First-principles data

Crystal	Space group	Case	Theory	Remark	Result
ordered MoS0.75Te1.25	Pm	substitutional arsenic on the sulfur site (site 1 of 3), 1-in-6 replacement	rev-vdW-DF2	-	lattice constant a 5.859 Å; lattice constant b 3.422 Å; lattice constant c 13.67 Å; mean distance from the doped site to its 3 nearest neighbours 2.558 Å; change in volume per atom -0.367 %
AuCu5 intermetallic	P2/m	(001) face, 19.3 Å thick film	DFT-PBE	-	calculated band gap 0.00 eV
TaCo2Ag intermetallic	P4/mmm	substitutional vanadium on the tantalum site, 25% V substitution	DFT-PBE	-	lattice constant a 3.991 Å; lattice constant c 3.372 Å; mean distance from the doped site to its 12 nearest neighbours 2.647 Å; change in volume per atom -1.762 %
ordered Ta0.75Nb0.25NO	P1	-	DFT-r2SCAN	-	lattice constant a 3.862 Å; lattice constant b 6.740 Å; lattice constant c 6.815 Å; density 7.742 g/cm³; mean distance to the nearest neighbour 1.944 Å; mean distance from Nb to its 6 nearest neighbours 2.049 Å
orthorhombic AgInS2	-	-	SCAN	doubtful: it includes the strain energy of another functional's geometry	formation energy -0.55 eV per atom
CuPt-ordered GaAlAs2	R3m	(11-20) surface, 6.0 Å film	HSE06@PBE	-	ionization energy 5.54 eV
CuAl4 intermetallic	Immm	(010) face, 7.7 Å thick film	DFT-PBEsol	-	mean distance to the nearest neighbour 2.652 Å; distance between the film's outermost nuclei 6.138 Å; shortest distance between two atoms 2.523 Å
ordered Sn0.5Si0.5O2	C2	-	DFT-PBE	-	volume 19.5 Å³ per atom
cesium oxide Cs2O	R-3m	(11-20) face, 10.7 Å thick film	DFT-PBE	-	surface energy 0.15 J/m²
cristobalite SiO2	P41212	substitutional gallium on the silicon site, 1-in-8 replacement	DFT (LDA)	-	largest spin moment on one atom 0.124 μB
scandium aluminum indium oxide ScAl2InO6	R3	neutral aluminum-site vacancy (site 1 of 2), 40-atom host supercell	MS2	-	net spin moment of the cell 3 μB; largest spin moment on one atom 0.515 μB
YF3	Pnma	(010) surface, 3.5 Å film	PBE0@PBE	-	electron affinity 1.53 eV